Formula	System	Functional	Remark	Upper-limit log10 k (k in s⁻¹) at 300 °C with 100 Pa of N2 as bath gas
gas-phase reaction EtCpH → cyclo[C(CH2)CH2CHCHCH] + CH3	EtCpH: 1-ethylcyclopentadiene	a collision-limit estimate on ωB97M(2)//PBE0-D3(BJ) with Lindemann falloff	not checked against measurements	-8.4
the gas-phase reaction CH3C(CH3)2CH3 → CH3C(CH3)CH3 + CH3	-	a collision-limit estimate on PBE0-D3(BJ) with Lindemann falloff	not checked against measurements	-10.9
gas-phase reaction BH2N(C(CH3)(NCH3))(CH3) → CH3NC(CH3)NCH2 + BH3	-	transition-state theory on PBE0-D3(BJ) with Lindemann falloff	the same calculation in ωB97M-V missed its lab check on main-group rates; the saddle lies below the separated products	-8.8
the gas-phase reaction Al(EtCp)(CH3)2 → Al(EtCp)(CH3) + CH3	-	a collision-limit estimate on r²SCAN-D4//PBE0-D3(BJ) with Lindemann falloff	not checked against measurements	-8.7
gas-phase reaction MoO2I → MoOI + O	-	a collision-limit estimate on CCSD(T)//PBE0-D3(BJ) with Lindemann falloff	not checked against measurements	-40.9
the gas-phase reaction Al(CH3CH(CH2)CH3)2Cp → Al(CH3CH(CH2)CH3)2 + Cp	-	a collision-limit estimate on CCSD(T)//PBE0-D3(BJ) with Lindemann falloff	not checked against measurements	-10.4
gas-phase reaction Ir(MeCp)(chd) → IrH(chd) + cyclo[C(CH2)CHCHCHCH]	chd: 1,3-cyclohexadiene	transition-state theory on PBE0-D3(BJ) with Lindemann falloff	the same calculation in ωB97M-V missed its lab check on main-group rates; the saddle lies below the separated products; a bond opens before this saddle, over an unknown barrier	-14.9
gas-phase reaction Ti(N(CH3)2)4 → Ti(N(CH3)2)3 + N(CH3)2	-	a collision-limit estimate on CCSD(T)//PBE0-D3(BJ) with Lindemann falloff	not checked against measurements	-12.2